Crystal; System; Functional; Remark; Vibrational frequency in the harmonic approximation [cm^-1]
α-cristobalite SiO₂(101) slab bearing 4.9 single silanols (≡Si-OH) per square nanometer of surface; "band of the bend of OH bonded to Si (mixed with the bend of OH bonded to Mo; Mo-O stretch of O bonded to Mo; the higher in wavenumber of 2 such; one mode per cell) at the reacting site after the step O-MoOCl3* + H2O → O-MoOCl2(OH)* + HCl (earlier: MoOCl4 binds at O-H and loses Cl as HCl), A_cell = 1.6 nm²"; DFT (PBEsol); "such values missed their lab check in r2SCAN+rVV10; the product may have lower forms"; 1062